DFT results

DFT-HSE06 predicts that Cd$_{3}$TeS$_{2}$ (space group C2) (remark: doubtful; without LO-TO splitting) has a highest zone-center phonon of 300 cm-1. DFT-PBEsol predicts that LiAgAl$_{2}$Se$_{4}$ (space group I$\bar{4}$2m) ([110], [001] shear strain component = +1.8%) has a static dielectric constant of 8.4. DFT-PBEsol predicts that Al5P3Sb2 (space group Imm2) (remark: doubtful: the gap is so narrow that the bands may be inverted) has an electron effective mass of 0.33 m_e. DFT-PBEsol predicts that NbTiSi$_{2}$ (space group Pmn2$_{1}$) (remark: without LO-TO splitting) has a highest zone-center phonon of 461 cm-1. PET-OMat-S (machine-learned potential) predicts that Heusler HfCu$_{2}$Al has a lowest optical phonon at the zone centre (negative if imaginary) of 137.2 cm⁻¹. DFT-PBEsol predicts that Pb$_{2}$Ge$_{2}$STe$_{3}$ (space group R3m) has a volume of 27.8 Å³/atom. GAM gives HgCd$_{4}$STe$_{4}$ (space group R3m) ((0001) plane strained biaxially by +1.6%) a lowest optical phonon at the zone centre (negative if imaginary) of 17.77 cm⁻¹. rVV10 gives GaAlS3 (space group Cmc21) a bulk modulus of 45 GPa. HSE06+D3(BJ) gives 3R-TaSe2 (space group R3m) (at 6 GPa) a lowest optical phonon at the zone centre (negative if imaginary) of 161.6 cm⁻¹. DFT-r2SCAN predicts that LaPdCuZn (space group R3m) ((11$\bar{2}$0) plane strained biaxially by -3.6%) has a strain normal to the (11-20) plane of 3.373 %. DFT-r2SCAN gives SrCoF6 (space group R-3m) (+0.75% uniaxial strain along [1-100]) a lattice constant c of 6.859 Å, a density of 4.282 g/cm³, a mean distance to the nearest neighbour of 1.945 Å, a shortest distance from F to its first shell of neighbours of 1.845 Å, a longest distance from F to its first shell of neighbours of 1.846 Å and a mean transverse strain of -0.249 %. DFT-r2SCAN gives TiNb$_{2}$CN$_{2}$ (space group I4/mmm) a formation energy of -1.24 eV/atom. DFT-PBEsol gives WVC$_{2}$ (space group R$\bar{3}$m) a volume of 9.5 Å³/atom. DFT-PBEsol gives Ba$_{2}$P (space group I4/mmm) a density of states within about 0.2 eV of the Fermi level of 0.564 states/eV per atom, a shear modulus (Hill average) of 17.30 GPa, a Young's modulus (Hill average) of 43.84 GPa, an elastic constant C11 of 56.69 GPa, an elastic constant C12 of 5.58 GPa and an elastic constant C13 of 21.81 GPa. DFT-PBEsol gives Zr$_{2}$Ti$_{2}$GeSi (space group P4mm) a lowest optical phonon at the zone centre (negative if imaginary) of 131.3 cm⁻¹. SevenNet-0 (machine-learned potential) gives Ni$_{6}$Zn$_{2}$N (space group P4/mmm) a shear modulus (Hill average) of 56.36 GPa, a Young's modulus (Hill average) of 153.9 GPa, an elastic constant C11 of 262.9 GPa, an elastic constant C12 of 155.1 GPa, an elastic constant C13 of 159.3 GPa and an elastic constant C33 of 241.7 GPa.